Within DD-r²SCAN, N on O's site in Si2N2O (Cmc21) (in its lowest form at each charge) (remark: the supercell may bias an open shell's anisotropy; not checked against measurements) is found to have a lowest principal value of the force dipole tensor at defect charge q = +1, Fermi level at the top of the valence band (positive when it dilates the crystal) of 0.6 eV, a middle of the three eigenvalues of the elastic dipole P, charge state q = +1, Fermi level pinned at the VBM, P > 0 for expansion of 1.3 eV and a maximum eigenvalue of the elastic dipole tensor Pij for q = +1 and EF = E_VBM (positive = expansive) of 3.6 eV.
Substitutional As on the O site (AsO) in beta-Ga2O3 (minimum-energy configuration at every charge state) was studied in HSE06 (remark: not checked against measurements), where its lowest principal value of the force dipole tensor at defect charge q = -1, Fermi level at the top of the valence band (positive when it dilates the crystal) equals 17.0 eV, its middle of the three eigenvalues of the elastic dipole P, charge state q = -1, Fermi level pinned at the VBM, P > 0 for expansion equals 18.7 eV and its maximum eigenvalue of the elastic dipole tensor Pij for q = -1 and EF = E_VBM (positive = expansive) equals 30.4 eV.
Substitutional Li on the Mg site (LiMg) in B1 MgO (minimum-energy configuration at every charge state) was studied in HSEsol (remark: the supercell may bias an open shell's anisotropy; not checked against measurements), where its lowest principal value of the force dipole tensor at defect charge q = +1, Fermi level at the top of the valence band (positive when it dilates the crystal) equals -0.5 eV, its middle of the three eigenvalues of the elastic dipole P, charge state q = +1, Fermi level pinned at the VBM, P > 0 for expansion equals -0.5 eV and its maximum eigenvalue of the elastic dipole tensor Pij for q = +1 and EF = E_VBM (positive = expansive) equals 5.2 eV.
H at an interstitial site adjacent to H at an interstitial site (H_i–H_i) in 4H-SiC (minimum-energy configuration at every charge state) was studied in DD-r²SCAN (remark: the pair may not be bound; not checked against measurements), where its lowest principal value of the force dipole tensor at defect charge q = +2, Fermi level at the top of the valence band (positive when it dilates the crystal) equals 2.8 eV, its middle of the three eigenvalues of the elastic dipole P, charge state q = +2, Fermi level pinned at the VBM, P > 0 for expansion equals 12.0 eV and its maximum eigenvalue of the elastic dipole tensor Pij for q = +2 and EF = E_VBM (positive = expansive) equals 12.6 eV.
Cu at an interstitial site adjacent to substitutional C on the O site (Cu_i–C_O) in monoclinic HfO2 (minimum-energy configuration at every charge state) was studied in r²SCAN (remark: not checked against measurements), where its lowest principal value of the force dipole tensor at defect charge q = -1, Fermi level at the top of the valence band (positive when it dilates the crystal) equals 12.0 eV, its middle of the three eigenvalues of the elastic dipole P, charge state q = -1, Fermi level pinned at the VBM, P > 0 for expansion equals 13.9 eV and its maximum eigenvalue of the elastic dipole tensor Pij for q = -1 and EF = E_VBM (positive = expansive) equals 22.0 eV.
Within DD-r²SCAN, substitutional Mg on the Si site (MgSi) in alpha-quartz SiO2 (P3221, No. 154) (minimum-energy configuration at every charge state) (remark: the supercell may bias an open shell's anisotropy; not checked against measurements) is found to have a lowest principal value of the force dipole tensor at defect charge q = -1, Fermi level at the top of the valence band (positive when it dilates the crystal) of 0.8 eV, a middle of the three eigenvalues of the elastic dipole P, charge state q = -1, Fermi level pinned at the VBM, P > 0 for expansion of 2.2 eV and a maximum eigenvalue of the elastic dipole tensor Pij for q = -1 and EF = E_VBM (positive = expansive) of 7.8 eV.
An O-site vacancy adjacent to substitutional N on the O site (VO–NO) in corundum (Al2O3) (minimum-energy configuration at every charge state) was studied in HSE06 (remark: the supercell may bias an open shell's anisotropy; not checked against measurements), where its lowest principal elastic dipole moment at charge 0 (positive sign: defect expands the lattice) equals 1.9 eV, its second-largest principal component of the elastic dipole tensor for charge state 0 (positive if the defect expands the lattice) equals 4.5 eV and its maximum eigenvalue of the elastic dipole tensor Pij for q = 0 (positive = expansive) equals 6.2 eV.
Within RPBE, substitutional Pd on the Sc site (PdSc) in L12 Al3Sc (remark: not checked against measurements) is found to have a P_min, lowest principal value of the elastic dipole tensor Pij (P > 0 for expansion) of -1.4 eV, a second-largest principal component of the elastic dipole tensor (positive if the defect expands the lattice) of -1.4 eV and a highest principal component of the elastic dipole tensor, P_max (positive for expansion of the host) of 1.7 eV.
H at an interstitial site adjacent to F at an interstitial site (H_i–F_i) in monoclinic ZrO2 (P21/c, No. 14) (minimum-energy configuration at every charge state) was studied in DD-r²SCAN (remark: the supercell may bias an open shell's anisotropy; not checked against measurements), where its lowest principal value of the force dipole tensor at defect charge q = +1, Fermi level at the top of the valence band (positive when it dilates the crystal) equals -1.7 eV, its middle of the three eigenvalues of the elastic dipole P, charge state q = +1, Fermi level pinned at the VBM, P > 0 for expansion equals 2.9 eV and its maximum eigenvalue of the elastic dipole tensor Pij for q = +1 and EF = E_VBM (positive = expansive) equals 8.6 eV.
Within RPBE, substitutional Cd on the Al site (CdAl) in C16 CuAl2 (remark: not checked against measurements) is found to have a P_min, lowest principal value of the elastic dipole tensor Pij (P > 0 for expansion) of 3.1 eV, a second-largest principal component of the elastic dipole tensor (positive if the defect expands the lattice) of 3.8 eV and a highest principal component of the elastic dipole tensor, P_max (positive for expansion of the host) of 5.2 eV.
H at an interstitial site adjacent to substitutional N on the O site (H_i–N_O) in rutile GeO2 (minimum-energy configuration at every charge state) was studied in r²SCAN (remark: the supercell may bias an open shell's anisotropy; not checked against measurements), where its lowest principal value of the force dipole tensor at defect charge q = +1, Fermi level at the top of the valence band (positive when it dilates the crystal) equals 1.1 eV, its middle of the three eigenvalues of the elastic dipole P, charge state q = +1, Fermi level pinned at the VBM, P > 0 for expansion equals 8.6 eV and its maximum eigenvalue of the elastic dipole tensor Pij for q = +1 and EF = E_VBM (positive = expansive) equals 13.9 eV.
An O-site vacancy adjacent to substitutional F on the O site (VO–FO) in HfSiO4 (I41/amd, No. 141) (minimum-energy configuration at every charge state) was studied in DD-r²SCAN (remark: not checked against measurements), where its lowest principal value of the force dipole tensor at defect charge q = +3, Fermi level at the top of the valence band (positive when it dilates the crystal) equals 1.8 eV, its middle of the three eigenvalues of the elastic dipole P, charge state q = +3, Fermi level pinned at the VBM, P > 0 for expansion equals 4.4 eV and its maximum eigenvalue of the elastic dipole tensor Pij for q = +3 and EF = E_VBM (positive = expansive) equals 16.4 eV.
Within HSE06, H at an interstitial site (H_i) in c-BN (minimum-energy configuration at every charge state) (remark: not checked against measurements) is found to have a lowest principal value of the force dipole tensor at defect charge q = -1, Fermi level at the top of the valence band (positive when it dilates the crystal) of 10.4 eV, a middle of the three eigenvalues of the elastic dipole P, charge state q = -1, Fermi level pinned at the VBM, P > 0 for expansion of 10.4 eV and a maximum eigenvalue of the elastic dipole tensor Pij for q = -1 and EF = E_VBM (positive = expansive) of 13.7 eV.
H at an interstitial site (H_i) in alpha-Ge (at the lowest point of the migration energy curve) was studied in r²SCAN (remark: this method missed its lab check), where its lowest principal value of the force dipole tensor at defect charge q = +1, Fermi level at the top of the valence band (positive when it dilates the crystal) equals 4.3 eV, its middle of the three eigenvalues of the elastic dipole P, charge state q = +1, Fermi level pinned at the VBM, P > 0 for expansion equals 4.3 eV and its maximum eigenvalue of the elastic dipole tensor Pij for q = +1 and EF = E_VBM (positive = expansive) equals 8.5 eV.
P at an interstitial site (P_i) in cubic BAs (F-43m, No. 216) (at the lowest point of the migration energy curve) was studied in HSE06 (remark: not checked against measurements), where its lowest principal value of the force dipole tensor at defect charge q = -1, Fermi level at the top of the valence band (positive when it dilates the crystal) equals 10.5 eV, its middle of the three eigenvalues of the elastic dipole P, charge state q = -1, Fermi level pinned at the VBM, P > 0 for expansion equals 13.1 eV and its maximum eigenvalue of the elastic dipole tensor Pij for q = -1 and EF = E_VBM (positive = expansive) equals 35.6 eV.
Within DD-r²SCAN, substitutional O on the As site (OAs) in CuAu-I ordered InGaAs2 (atomically ordered alloy, global-minimum geometry for each charge state q) (remark: not checked against measurements) is found to have a lowest principal value of the force dipole tensor at defect charge q = +1, Fermi level at the top of the valence band (positive when it dilates the crystal) of -10.4 eV, a middle of the three eigenvalues of the elastic dipole P, charge state q = +1, Fermi level pinned at the VBM, P > 0 for expansion of -7.8 eV and a maximum eigenvalue of the elastic dipole tensor Pij for q = +1 and EF = E_VBM (positive = expansive) of 3.5 eV.